Calculated properties

Ga5Al2P7 [R3m], neutral lithium interstitial defect, 42-atom cell, from the pure elements; BEEF-vdW (remark: doubtful: it includes the strain energy of another functional's geometry); formation enthalpy 0.90 eV
cadmium diphosphate (Cd2P2O7) [P-1], neutral phosphorus-site vacancy (site 2 of 2), 44-atom cell, from the pure elements; N12 (remark: doubtful: it includes the strain energy of another functional's geometry); formation enthalpy 11.57 eV